DFT results

- La2Ti2O7 [C2/m]: HSE06 theoretical energy gap 5.77 eV; vs experiment: La2Ti2O7 (monoclinic perovskite, P21): band gap = 3.8 eV
- Mg6Se5S [C2/m, No. 12]: r2SCAN ρ_calc 3.98 g/cm^3, E_compound − E_competing phases 18 meV/atom, cohesive energy of the solid 3.65 eV atom⁻¹
- Rb6Si10O23 [Amm2, No. 38]: r²SCANh theoretical energy gap 6.00 eV
- Sr2YNbO6 [Fm-3m]: r²SCAN+rVV10 formation energy -3.38 eV atom⁻¹
- ZnBeSi2N4 [Pc, No. 7]: Meep, on r²SCAN with the gap of HSE06 wire-grid polarizer extinction ratio at 193 nm 1.3 dB, TM transmittance of the wire-grid polarizer at 193 nm 85 %
- Fe4Zn [R-3m, No. 166], (0001) surface: r2SCAN specific surface energy 2.22 J/m2
- L21 Au2TiIn: PBEsol shear modulus of elasticity 23 GPa, Young's modulus 66 GPa
- Er2Fe3Al [R-3m]: r2SCAN (remark: 4f moments left out) largest local moment 2.51 μB, net magnetization 0.00 T, magnitude of the spin polarisation P at the Fermi energy 0.00 %, energy of the lowest non-ferromagnetic order relative to the ferromagnetic state -84 meV per magnetic atom